Calculated properties

According to DFT (r2SCAN), the (10-10) surface of Sr2Au3Ga6 (P-62m) (6.8 Å film) has a surface energy of 0.88 J/m².
According to DFT (r2SCAN), lithium scandium niobium oxide (LiSc$_{2}$NbO$_{6}$) (R3) has a calculated widest gap near the Fermi level of 4.277 eV and a calculated gap between filled and empty levels of 4.277 eV.
At the DFT (LDA) level, scandium iron selenide (Sc$_{6}$FeSe$_{2}$) (P$\bar{6}$2m) (remark: doubtful: it includes the strain energy of another functional's geometry) shows a formation energy of -0.85 eV per atom.
At the rev-vdW-DF2 level, the (11-20) surface of Sc2SbTe (R3m) (6.0 Å film) shows a work function of 4.10 eV.
According to PBEsol+DMFT, hafnium molybdenum sulfide (HfMo$_{2}$S$_{6}$) (P$\bar{3}$1m) has a largest lasting moment of a d shell in the paramagnet of 0.275 μB, a largest instantaneous moment of a d shell of 1.824 μB and a mass enhancement of the quasiparticles of 1.174.
According to MGGAC, a (10$\bar{1}$0) slab of B8 aluminum phosphide (t$_{film}$ = 12.4 Å) has a work function of 6.13 eV.
At the DD-RSH-CAM level, CaP$_{2}$N$_{4}$ (Cc) shows a calculated widest gap near the Fermi level of 6.191 eV and a calculated gap between filled and empty levels of 6.191 eV.
At the DFT-PBEsol level, the Ru-Fe-Al compound Ru$_{4}$FeAl$_{5}$ (P4/mmm) shows an elastic constant C13 of 155.4 GPa, an elastic constant C33 of 324.3 GPa, an elastic constant C44 of 134.6 GPa, a largest spin moment on one atom of 0.963 μB, a Poisson's ratio (Hill average) of 0.272 and a longitudinal speed of sound in a polycrystal of 6.802 km/s.
According to vdW-DF2, scandium telluride (Sc$_{8}$Te) (P$\bar{6}$2m) has a density of states within about 0.2 eV of the Fermi level of 1.222 states/eV per atom.
At the DFT (r2SCAN) level, a (110) slab of Fe-Rh-Pd-Zn compound FeRhPdZn (F$\bar{4}$3m) (t$_{film}$ = 8.4 Å) shows a net magnetic moment of 1.03 μB per atom.
According to hybrid DFT (HSE06), a (111) slab of magnesium rhodium carbide (Mg$_{2}$Rh$_{6}$C) (Fm$\bar{3}$m) (t$_{film}$ = 9.0 Å) (remark: doubtful: it includes the strain energy of another functional's geometry) has a surface energy of 1.89 J/m².
At the DFT (r2SCAN) level, ZrB2 (P-3m1) shows a lattice constant a of 3.167 Å and a lattice constant c of 3.552 Å.
At the DFT (r2SCAN) level, the (100) surface of Nb6MoRu (I4/mmm) (9.1 Å film) shows a density of states within about 0.2 eV of the Fermi level of 0.874 states/eV per atom.
According to DFT (r2SCAN), the (10-10) surface of Nb2RuCo3 (P63/mmc) (4.1 Å film) has a surface energy of 2.57 J/m².
At the r2SCAN+rVV10 level, the Ti-Mn-Ir-Zn compound TiMnIrZn (F$\bar{4}$3m) shows a net magnetic moment of 0.92 μB per atom.
At the LMBJ level, LiLa2FeO6 (R-3) (remark: not the ground state) shows a largest spin moment on one atom of 2.416 μB.
At the hybrid DFT (HSE06) level, a (010) slab of barium iridium oxide (Ba$_{3}$IrO$_{6}$) (C2/m) (t$_{film}$ = 12.0 Å) (remark: not the ground state) shows an ionization potential of 4.81 eV.
At the DFT (r2SCAN) level, a (010) slab of hafnium zirconium germanide (HfZrGe$_{2}$) (Pmc2$_{1}$) (t$_{film}$ = 10.7 Å) shows a work function of 3.81 eV.
At the DFT (LDA) level, the (11-20) surface of Cd2SSe (P3m1) (6.3 Å film) (remark: doubtful: it includes the strain energy of another functional's geometry) shows a surface energy of 0.45 J/m².
According to HSEsol, a (110) slab of nickel germanide (Ni$_{5}$Ge) (Cmme) (t$_{film}$ = 4.0 Å) has a density of states within about 0.2 eV of the Fermi level of 0.241 states/eV per atom, a spin polarisation near the Fermi level of 23.70 % and a largest spin moment on one atom of 0.959 μB.
At the DFT (r2SCAN) level, a (001) slab of vanadium palladium nickel germanide (VPd$_{2}$NiGe$_{2}$) (P$\bar{4}$m2) (t$_{film}$ = 19.9 Å) (remark: doubtful) shows a work function of 4.64 eV.
At the DFT (r2SCAN) level, the $\mathrm{Zr_{Hf}}$ defect in Hf-Cu-Sn compound HfCuSn (P6$_{3}$mc) (1/12 substitution) shows a substitution energy of -0.42 eV.
At the DFT-PBEsol level, the $\mathrm{Va_{Cu}}^{0}$ defect (next to 2 Au and 10 Cu) in Au-Cu compound AuCu$_{3}$ (Pmmm) (32-atom supercell) shows a density of states within about 0.4 eV of the Fermi level of 0.299 states/eV per atom.
According to DFT-PBEsol, a (001) slab of La-Pt-Al compound LaPtAl (Pnma) (t$_{film}$ = 3.9 Å) has a work function of 2.41 eV.
At the DFT-PBEsol level, the $\mathrm{B_{i}}^{0}$ defect in lanthanum gallium antimonide (La$_{2}$GaSb$_{4}$) (P$\bar{4}$m2) (28-atom supercell, elemental reference states) shows a formation energy of 2.56 eV.
According to DFT (r2SCAN), the $\mathrm{S_{O}}$ defect (next to 2 Ir) in calcium iridium oxide (Ca$_{2}$Ir$_{2}$O$_{7}$) (I4$_{1}$/amd) (1/28 substitution) has a density of states within about 0.4 eV of the Fermi level of 0.648 states/eV per atom.
At the PBEsol+DMFT level, iron cobalt germanide (Fe$_{2}$Co$_{3}$Ge) (P$\bar{3}$m1) shows a largest lasting moment of a d shell in the paramagnet of 2.512 μB and a largest instantaneous moment of a d shell of 2.732 μB.
At the DFT (r2SCAN) level, Al2AsSb (C2/m) shows a density of states within about 0.4 eV of the Fermi level of 0.335 states/eV per atom.
At the PET-OMat-S (machine-learned potential) level, the $\mathrm{Ga_{Cd}}$ defect in H$_{2}$Cd$_{2}$SO$_{6}$ (C2/c) (1/8 substitution) shows a substitution energy of -0.31 eV.
According to DFT (r2SCAN), substitutional hafnium on the niobium site (HfNb) (site 2 of 4) in Nb₄MoCN₄ (P3m1) (site fraction 1/16) (remark: doubtful) has a substitution energy of -0.21 eV.
At the DFT-PBEsol level, a (11$\bar{2}$0) slab of Ba-Au-Ga compound BaAuGa$_{2}$ (R$\bar{3}$m) (t$_{film}$ = 4.4 Å) shows a work function of 3.63 eV.
At the vdW-DF3-opt2 level, V4WIr5 (P4/mmm) shows a density of states within about 0.2 eV of the Fermi level of 0.975 states/eV per atom.